Simulation summary

Task: estimate the DFT (r2SCAN) result for Ta substituting for Cr in rock-salt CrN (space group Fm-3m) (1 in 16) (remark: not the ground state; doubtful).
Answer: net spin moment of the cell 43.79 μB

Q: What does PBEsol+U give for the v_Mn⁰ defect in MnB₂GeO₆ (space group R3̄) (40 atoms per supercell)?
A: The net spin moment of the cell is 13 μB and the largest spin moment on one atom is 4.298 μB.

Q: What does HISS give for the Tl_Cd defect in Hg₂CdMgS₄ (space group I4̄2m) (on 1 of 8 sublattice sites) (remark: doubtful)?
A: The net spin moment of the cell is 1 μB.

Task: estimate the DFT (PBEsol) result for the Pd_Fe⁰ defect in AuPd₆Fe₂ (space group Fmmm) (27 atoms per supercell) (remark: doubtful).
Answer: net spin moment of the cell 22.13 μB